DFT results

Calculations on the N_O defect in amorphous InGaZnO4 with a low mass density of 5.24 g cm⁻³ (at an O site originally bonded to Ga at 1.82 Å, Zn at 1.90 Å, In at 2.11 Å) with HISS (remark: a learned potential made the glass; not checked against measurements, and a related check on crystals missed; one site in one model; includes a lasting rearrangement of the glass) yield a trap depth E_c − E_t (-/+) of 1.61 eV and a trap level E_t − E_v (-/+) of 1.94 eV.